Calculated properties

[PET-MAD-S 1.6 (machine-learned potential)] ordered K0.5Na0.5Au2 [P63mc]: volume = 21.7 Å3/atom
[HSE06@PBE] AgBi2S3Br [P21/m]: computed direct band gap = 2.019 eV
[PET-MAD-S 1.6 (machine-learned potential)] BAlN2 [P3m1]: volume = 8.2 Å3/atom
[PBE] Hf3ZrO8 [I-42m]: unit-cell parameter a = 5.087 Å, lattice parameter c = 10.48 Å, mass density = 9.238 g/cm^3, average nearest-neighbor distance ⟨dNN⟩ = 2.064 Å
[r2SCAN] AlB2-type MoB2(11-20), 10.6 Å thick: D(E) averaged from about 0.2 eV below to about 0.2 eV above EF = 0.481 states/eV per atom
[PBEsol] spinel Co3O4, neutral H at an interstitial site, 28-site supercell (remark: doubtful): maximum host-atom displacement = 0.342 Å
[PBE] ZrTiPt2Si2 (zirconium titanium platinum silicide) [Pmn21] (remark: without LO-TO splitting): maximum zone-center phonon frequency (no LO-TO splitting) = 407 cm⁻¹
[optB88-vdW] In5GaN6 (indium gallium nitride) [P31m], (10-10) surface, 10.4 Å thick (remark: doubtful: it includes the strain energy of another functional's geometry): E_surf = 1.58 J/m2
[PBEsol] VGe2 (vanadium germanide) [P6222], (0001) surface, 10.9 Å thick: workfunction = 4.34 eV
[PBEsol] PtSe2 (platinum selenide), nanosheet: VBM depth below vacuum = 5.73 eV
[r2SCAN+rVV10] Li2HfWO6 [R3], neutral Li interstitial, 40-atom cell (remark: doubtful): cell spin magnetic moment = 0.131 Bohr magnetons, maximum spin magnetic moment on a single atom = 0.050 Bohr magnetons
[r2SCAN] antifluorite Li2Se, neutral Se-site vacancy, 48-atom supercell, Se-rich conditions (remark: doubtful: it includes the strain energy of another functional's geometry): formation energy E_f = 5.10 eV